{"compound": "the reaction cyclo[CH2CH2CH2CH2CH]* → cyclo[CH2CH2CH2CHCH]* + H* on Ru(10-11)", "method": "optB88-vdW//rev-vdW-DF2", "remark": "the same calculation in rev-vdW-DF2 missed its lab check", "E_a from the adsorbed reactant [eV]": 0.12}
{"compound": "surface reaction MoO2I_ads → MoOI_ads + O_ads on single-crystal Mo(110)", "method": "RPBE//rev-vdW-DF2", "remark": "a bond is so stretched that an adsorbate may be little more than its pieces; the saddle has no imaginary mode on a rigid slab; an earlier saddle may be higher", "E_a from the adsorbed reactant [eV]": 0.19}